At the one-shot HSE06 on r²SCAN+rVV10 orbitals and geometries level, a free-standing (001) film of 6 cation layers cut from monoclinic (P21/c) HfO2 (at +3% biaxial strain, bare) (remark: not checked against measurements) shows a specific surface energy (mean of both faces, relative to the equally strained crystal) of 1.57 J/m2, an energy difference ΔE relative to the undeformed monoclinic (P21/c) bulk crystal of 538.2 meV per cation and an energy of the corresponding bulk at the same strain with respect to unstrained monoclinic (P21/c) bulk of 82.3 meV per cation.
According to rev-vdW-DF2, a Ni<sub>2</sub>Si(101) slab [Pnma, orthorhombic] (outer planes as cut: Si/Ni/Ni/Ni at depths of 0.0/0.2/0.3/0.7 Å, axes: 5.0 × 3.7 × 7.0 Å) (remark: not checked against measurements) has a specific surface energy (at mid-range chemical potentials) of 2.12 J/m2, a specific surface energy (Si-poor limit) of 2.23 J/m2 and a specific surface energy (Si-rich limit) of 2.02 J/m2.
According to LDA on r²SCAN+rVV10 geometries, a free-standing (010) film of 10 cation layers cut from β (C2/m) Ga2O3 (indexed on a 12.2 × 3.0 × 5.8 Å cell, with 10 H2O taken up on each face per 69 Å² cell) (remark: the same calculation in r2SCAN+rVV10 missed its lab check) has a specific surface energy (mean of both faces, relative to the crystal and free H2O at 0 K) of -1.72 J/m2 and a reaction energy per H<sub>2</sub>O taken up by the bare film (negative if exothermic) of -1.441 eV.
At the HSE06 on r²SCAN+rVV10 geometries level, a substrate-free Hf<sub>0.5</sub>Zr<sub>0.5</sub>O<sub>2</sub> film with a thickness of 4 cation layers, cut parallel to the (011) plane of the polar Pca21 crystal (polarization along c, alternating Hf and Zr planes, 1 F⁻ adsorbed on the positive surface and as many O replaced by F on the negative surface per 37 Å² cell) (remark: not checked against measurements) shows a specific surface energy (mean of both faces, relative to the crystal and free HF and H2O at 0 K) of 0.77 J/m2, an energy with respect to the bulk monoclinic (P21/c) phase and isolated HF and H<sub>2</sub>O molecules at 0 K of 514.1 meV per cation, an E(parent bulk) − E(monoclinic P21/c bulk) of 66.5 meV per cation, a formation energy per surface charge pair from the bare film and HF, with H<sub>2</sub>O as byproduct (negative values are favorable) of -4.107 eV, a vacuum-level shift on going from the negatively to the positively polarised face of 1.99 eV and an IE shift vs. bare film (from bulk E<sub>v</sub>, avg. of both faces) of 1.16 eV.
At the LDA on r²SCAN+rVV10 geometries level, a substrate-free ZrO<sub>2</sub> film with a thickness of 8 cation layers, cut parallel to the (101) plane of the polar Pca21 crystal (polar axis c, in-plane lattice relaxed, with areas as cut, with 1 × (OH⁻ added on the positive face and H⁺ added on the negative face) per 37 Å² cell) (remark: not checked against measurements) shows a specific surface energy (mean of both faces, relative to the crystal and free H2O at 0 K) of 1.17 J/m2, an E − E<sub>ref</sub> (ref.: bulk monoclinic P21/c with isolated H<sub>2</sub>O at 0 K) of 378.7 meV per cation and an E(parent bulk) − E(monoclinic P21/c bulk) of 40.1 meV per cation.
According to LDA on rescaled PBEsol geometries, the (5 5 -1) surface of NiAl [Pm-3m] (unreconstructed, vicinal to (110), lowest-energy edge termination in PBEsol at midway chemical potentials, whose least coordinated atom is Al with 7 neighbours, with 0.5 more Al atoms per period than the crystal and its terraces would have) (remark: not checked against measurements) has a specific surface energy (chemical potentials midway between the pure elements' limits) of 1.99 J/m2.
At the LDA on r²SCAN+rVV10 geometries level, a freestanding rutile-type TiO<sub>2</sub> (P42/mnm) nanosheet with (110) faces and a thickness of 4 cation layers (2×1 slab model with a 38 Å² cross section, 1 H<sub>2</sub>O added to each of its two faces) (remark: the same calculation in r2SCAN+rVV10 missed its lab check) shows a specific surface energy (mean of both faces, relative to the crystal and free H2O at 0 K) of 0.27 J/m2 and a reaction energy per H<sub>2</sub>O taken up by the bare film (negative if exothermic) of -1.195 eV.
At the LDA on r²SCAN+rVV10 geometries level, a free-standing (0001) film of 10 cation layers cut from wurtzite (P63mc) GaN (2×2 cell, with 3 × (F⁻ added on the positive face and H⁺ added on the negative face) per 35 Å² cell) (remark: not checked against measurements) shows a specific surface energy (mean of both faces, relative to the crystal and free HF at 0 K) of 0.13 J/m2, an energy relative to bulk wurtzite (P63mc) and isolated HF at 0 K of 14.0 meV per cation and a reaction energy ΔE per +/− charge pair deposited on the surfaces of the adsorbate-free slab, with HF as reactant (negative if downhill) of -4.606 eV.
According to r²SCAN+rVV10, a free-standing wurtzite (P6_3mc) AlN(10-10) slab with 7 cation layers (clean surface) (remark: not checked against measurements) has a specific surface energy (mean of both faces) of 2.64 J/m2, a relative energy (bulk P63mc wurtzite taken as zero) of 363.3 meV per cation and a magnitude of the vacuum potential step across the slab of 0.00 eV.
At the r²SCAN+rVV10 level, a freestanding rutile-type GeO<sub>2</sub> (P42/mnm) nanosheet with (100) faces and a thickness of 10 cation layers (clean surface) (remark: not checked against measurements) shows a specific surface energy (mean of both faces) of 1.48 J/m2, a relative energy with respect to the bulk rutile phase (P42/mnm) of 233.3 meV per cation and a magnitude of the vacuum potential step across the slab of 0.00 eV.
According to LDA on r²SCAN+rVV10 geometries, a free-standing α-Al<sub>2</sub>O<sub>3</sub>(0001) thin film (corundum, R-3c, 7 cation layers) (indexed with a = 4.8 Å, b = 4.8 Å, c = 13.0 Å, (2×2) surface cell, unpassivated) (remark: not checked against measurements) has a specific surface energy (mean of both faces) of 2.03 J/m2, an energy relative to the bulk α (corundum, R-3c) phase of 353.0 meV per cation and a magnitude of the vacuum potential step across the slab of 0.01 eV.
According to RPBE//rev-vdW-DF2, the (011) surface of HfSi [Pnma] (outer planes as cut: Hf2/Hf2/Si2/Si2 at depths of 0.0/0.8/1.6/2.2 Å, axes: 6.9 × 3.8 × 5.2 Å) (remark: not checked against measurements) has a specific surface energy (at mid-range chemical potentials) of 2.58 J/m2.
According to optB88-vdW//rev-vdW-DF2, a Rh<sub>2</sub>Si(102) slab [Pnma, orthorhombic] (outer planes as cut: Si/Rh/Rh/Rh at depths of 0.0/0.2/0.7/1.1 Å, axes: 5.5 × 3.9 × 7.4 Å) (remark: not checked against measurements) has a specific surface energy (at mid-range chemical potentials) of 2.60 J/m2.
According to rev-vdW-DF2, a MoSi<sub>2</sub>(100) slab [I4/mmm, tetragonal] (axes: 3.2 × 3.2 × 7.9 Å) (remark: not checked against measurements) has a specific surface energy of 2.84 J/m2.